Simulation summary

Formula & Space group & System & Functional & Remark & Result \\
\hline
clean p(2×2)-reconstructed Si$_{0.5}$Ge$_{0.5}$(100) surface with asymmetric dimers & - & O atom (bonded to O, and to Si of the surface) of intact adsorbed O3, coverage 0.82 per nm² & r2SCAN+rVV10 & one random arrangement of the alloy; at best metastable, as a reacted form is lower & oxygen–oxygen bond length 1.53 Å; adsorbate–surface O–Si bond length 1.69 Å; height above the topmost non-hydrogen atom of the adsorbate-free surface 1.1 Å \\
monoclinic hafnia & P2$_1$/c & titanium substituting for hafnium paired with an oxygen self-interstitial, charge +1, C1 symmetry & RPBE at r2SCAN's lattice & - & bond length r(O–O) in the defect center 1.410 Å \\